According to r²SCAN+rVV10, RuCp2 adsorbed on Si(100)-(2×1), with one F on each dimer atom (coverage 0.85 × 10¹⁴ cm⁻², molecular state) (remark: the gap nearly closes, so it's sensitive to the cell and method) has a net Bader charge on the adsorbate of 0.10 e and a vacuum level shift on adsorption of -0.62 eV.
At the hybrid DFT (HSE06) level, B6 Os8 Y3 (No. 69) (r2SCAN-relaxed structure, a < b < c) shows a ballistic conductance per area (across the (001) plane) of 0.415 ×10¹⁵ S/m², a ballistic conductance per area (across the (100) plane) of 0.450 ×10¹⁵ S/m², a ballistic conductance per area (across the (010) plane) of 0.358 ×10¹⁵ S/m², a ballistic conductance per area (across the (110) plane) of 0.428 ×10¹⁵ S/m², a ballistic conductance per area (across the (101) plane) of 0.447 ×10¹⁵ S/m² and a ballistic conductance per area (across the (011) plane) of 0.385 ×10¹⁵ S/m².
According to r²SCAN+rVV10, Ru(EtCp)2 adsorbed on diamond(100)-(2×1), with one H on each dimer atom (coverage 0.99 per nm², intact) has a shortest nonbonded distance from adsorbate H to surface H of 2.04 Å and a largest change in Ru-C bond length on adsorption of -0.013 Å.
At the r²SCAN with semicore states level, an O atom (bonded to 3 In and 1 Ga at 1.93 to 2.30 Å) in amorphous oxide with a metal composition of In:Ga:Zn = 4:1:1 (quenched structure 1, no defects) (remark: such values missed their lab check; a learned potential made the glass; the sign means little, as η is near 1) shows a quadrupole coupling C_Q of ¹⁷O of 1.62 MHz.
According to DFT (LDA), rock salt-type GaN:Zn,Hf (16.7% Zn, 16.7% Hf, relative to all cations) (fully relaxed, single Ga32Zn8Hf8N48 SQS) (remark: the same calculation in r2SCAN+rVV10 missed its lab check) has an energy relative to the wurtzite phase of 508.1 meV per formula unit.
At the r²SCAN+rVV10 level, a full inhibitor layer of trimethoxy(phenyl)silane (bound by SiPh(OMe)3 + H* → SiC8H11O2* + CH4O) on a-HfO2 slab with 6.7 surface OH per nm² (2.5 molecules per nm² in a 1.19 nm² surface cell) (remark: this method missed its lab check on layers' densities and losses; one patch of a glass that a learned potential made; sensitive to the site) shows a mean reaction energy per molecule of -0.93 eV and a reaction energy of putting back the most weakly held molecule of -0.77 eV.
According to rev-vdW-DF2, B_W in W(100) (site depth 1.5 Å) (B moves off-site on relaxation) (remark: this method missed its lab check on pure metals) has a substitution energy (B taken from gaseous BH3 minus 3/2 H2, W returned to solid W) of -0.54 eV and a segregation energy (from the like site 4.6 Å deep, negative if this site is favored) of -2.44 eV.
At the harmonic transition-state theory on optB88-vdW//rev-vdW-DF2 level, the reaction Cu(acac)2* + O* → Cu(acac)* + CH3C(O)2CHC(CH3)O* on Cu(111) (acac: acetylacetonate) (remark: the same calculation in rev-vdW-DF2 missed its lab check on barriers; the saddle is only one stage's, and another may be higher; DFT didn't follow the whole path) shows a log10 of the forward rate constant in s⁻¹ (200 °C, per site at unit coverages) of 1.7, a log10 of the forward rate constant in s⁻¹ (300 °C, per site at unit coverages) of 3.3, a log10 of the forward rate constant in s⁻¹ (400 °C, per site at unit coverages) of 4.3 and a log10 of the backward rate constant in s⁻¹ (300 °C, per site at unit coverages) of 8.1.